DFT results

We ran PBE-D4 on Cd(pyrazine)[Pt(CN)4] and found that its BE of SO2 is 65.2 kJ mol⁻¹, its BE of N2O is 34.1 kJ mol⁻¹, its ρ is 1.81 g/cm³ and its PLD is 3.7 Å. We ran r²SCAN-D4 on the 1:1:1 metal-organic framework of nickel, aminopyrazine and [Pd(CN)4] and found that its BE of SO2 is 66.8 kJ mol⁻¹, its ρ is 1.62 g/cm³, its PLD is 4.0 Å and its fractional free volume is 48.2 %.